Pb2CdSeTe2 in Imm2 by HISS+SOC (remark: doubtful: the gap is so narrow that the bands may be crossed or inverted) -> theoretical E_g (direct) 0.933 eV
RbAgH2Br4(010) surface in I222, film 4.0 angstroms in thickness by HISS -> theoretical E_g (direct) 5.359 eV
CdZn4Se2Te3 in R3m, (11-20) surface, 4.2 Å film by HSE06 -> theoretical E_g (direct) 3.172 eV
FrNbF6(11-20) surface in R-3, film 4.1 angstroms in thickness by r2SCAN (remark: doubtful: this method may have relaxed the cell to another structure than the given one) -> theoretical E_g (direct) 6.101 eV
SrBe2N2(100) surface in I4/mcm, film 8.4 angstroms in thickness by HSE06 -> theoretical E_g (direct) 2.599 eV
Ga3N2P(100) surface in Imm2, film 5.1 angstroms in thickness by HSE06 -> theoretical E_g (direct) 2.372 eV
rubidium tin trichloride(100) surface in P21/m, film 16.5 angstroms in thickness by HSE06 -> theoretical E_g (direct) 4.204 eV
CsK2Cl3(010) surface in Immm, film 6.6 angstroms in thickness by r2SCAN -> theoretical E_g (direct) 5.540 eV